{"formula": "adsorbed cyclo[C(C(C)(CH2))CCHC(CH2)CHCH] on the Ru(10-15) surface", "xc": "optB88-vdW//rev-vdW-DF2", "remark": "the same calculation in rev-vdW-DF2 missed its lab check", "reaction energy of formation from gaseous CH4 and gaseous H2 [eV]": 7.96}
{"formula": "Mo(CH3) adsorbed on Mo(321)", "xc": "rev-vdW-DF2", "remark": "this method missed its lab check; some starts fell apart, so it may be short-lived", "ΔEf (vs. Mo(s), CH4(g), H2(g)) [eV]": 0.32}
{"formula": "F_O defect in melt-quenched amorphous InGaZnO4 (quench rate: 3 K/ps)", "case": "in place of an O atom that had three In neighbors at 2.06, 2.09 and 2.10 Å, Fermi level at the bottom of the conduction band, with 1/2 F2 and 1/2 O2 as references", "xc": "HISS", "remark": "a learned potential made the glass; not checked against measurements; one site in one model", "formation energy in charge state +1 [eV]": -0.56, "formation energy in charge state -1 [eV]": -0.46}